DFT results

low-density non-crystalline InGaZnO4 (mass density 5.24 g/cm³), Zn atom (bonded to 3 O and 1 H; to 4 O without the defect; 1.78 Å from the defect) at interstitial H (charge -1; as H on metal; nearest metals Zn at 1.7 Å, Zn at 1.8 Å, Zn at 3.5 Å, Ga at 3.6 Å and In at 3.7 Å); r2SCAN meta-GGA (remark: not checked against measurements; a learned potential made the glass; usually not the lowest form at this charge; includes a lasting rearrangement of the glass; without the cell's charged background, about 0.2 eV higher per unit of positive charge; with the core hole its sign may differ); ΔEB(Zn 1s, initial state) with respect to the pristine-film Zn average: 0.05 eV; defect-induced initial-state shift in the Zn 1s binding energy of the same atom: -0.12 eV